Crystal, Symmetry, experiment, Method, Remark, Result
tetragonal Co2Pd2Pt6Si, "P4/mmm, No. 123", -, r2SCAN, -, site magnetic moment (max.) 2.28 μB; volume magnetization μ0M 0.45 T; magnitude of the spin polarisation of the Fermi-level density of states 38 %; ferromagnetic stabilization energy relative to the lowest competing magnetic order 5 meV per magnetic atom
monoclinic LiMg2MnO4, "C2/c, No. 15", -, PBE, -, site magnetic moment (max.) 3.15 μB; volume magnetization μ0M 0.00 T; ferromagnetic stabilization energy relative to the lowest competing magnetic order -12 meV per magnetic atom
monoclinic Fe5Co3P4, "Pm, No. 6", -, r2SCAN, -, site magnetic moment (max.) 2.57 μB; volume magnetization μ0M 0.86 T; magnitude of the spin polarisation of the Fermi-level density of states 46 %; ferromagnetic stabilization energy relative to the lowest competing magnetic order 37 meV per magnetic atom
orthorhombic CsNiO2, "Ima2, No. 46", -, r2SCAN+rVV10, -, site magnetic moment (max.) 1.61 μB; volume magnetization μ0M 0.00 T; ferromagnetic stabilization energy relative to the lowest competing magnetic order -335.3 meV per magnetic atom
tetragonal BaMnZnP2, "P4/nmm, No. 129", -, r2SCAN, -, site magnetic moment (max.) 3.70 μB; volume magnetization μ0M 0.00 T
orthorhombic LaCo5As3, "Cmcm, No. 63", -, r2SCAN, -, site magnetic moment (max.) 1.32 μB; volume magnetization μ0M 0.45 T; magnitude of the spin polarisation of the Fermi-level density of states 46 %; ferromagnetic stabilization energy relative to the lowest competing magnetic order 25 meV per magnetic atom
monoclinic CsCuFeF6, "C2/m, No. 12", -, r2SCAN+U, -, site magnetic moment (max.) 4.05 μB; volume magnetization μ0M 0.00 T; ferromagnetic stabilization energy relative to the lowest competing magnetic order -37.4 meV per magnetic atom
orthorhombic Fe2IrO6, "Pnn2, No. 34", -, r2SCAN+U, -, site magnetic moment (max.) 3.87 μB; volume magnetization μ0M 0.00 T; ferromagnetic stabilization energy relative to the lowest competing magnetic order -1 meV per magnetic atom
tetragonal Co3FeS4, "P-42m, No. 111", -, r2SCAN, the magnetic order is undecided, site magnetic moment (max.) 2.83 μB; volume magnetization μ0M 0.00 T; magnitude of the spin polarisation of the Fermi-level density of states 0.0 %
rutile MnF2, P42/mnm, "ordered moment 5 μB (rutile, for Mn)", r2SCAN+U, -, site magnetic moment (max.) 4.26 μB; volume magnetization μ0M 0.00 T; ferromagnetic stabilization energy relative to the lowest competing magnetic order -18 meV per magnetic atom
orthorhombic Gd(OH)3·H2O, "Pmn2_1, No. 31", -, r2SCAN+rVV10, the magnetic order is undecided, site magnetic moment (max.) 6.90 μB; volume magnetization μ0M 0.00 T; ferromagnetic stabilization energy relative to the lowest competing magnetic order 0.0 meV per magnetic atom
monoclinic LaFeIrO6, "P2_1/m, No. 11", -, r2SCAN+U, -, site magnetic moment (max.) 3.71 μB; volume magnetization μ0M 0.00 T; ferromagnetic stabilization energy relative to the lowest competing magnetic order -10 meV per magnetic atom
FeNiSi2, P21, -, r2SCAN, -, site magnetic moment (max.) 0.85 μB; volume magnetization μ0M 0.00 T; magnitude of the spin polarisation of the Fermi-level density of states 0.0 %
tetragonal CaPt2O4, "P4_2/mmc, No. 131", -, r2SCAN, the magnetic order is undecided, site magnetic moment (max.) 0.10 μB; volume magnetization μ0M 0.07 T; magnitude of the spin polarisation of the Fermi-level density of states 26 %; ferromagnetic stabilization energy relative to the lowest competing magnetic order 2 meV per magnetic atom
Cs2KOsO6, Pmn21, -, r2SCAN, the magnetic order is undecided, site magnetic moment (max.) 0.80 μB; volume magnetization μ0M 0.06 T; ferromagnetic stabilization energy relative to the lowest competing magnetic order 0.0 meV per magnetic atom
trigonal Mn3O(CN2)2, "P-3m1, No. 164", -, r2SCAN, -, site magnetic moment (max.) 4.16 μB; volume magnetization μ0M 0.00 T; ferromagnetic stabilization energy relative to the lowest competing magnetic order -91 meV per magnetic atom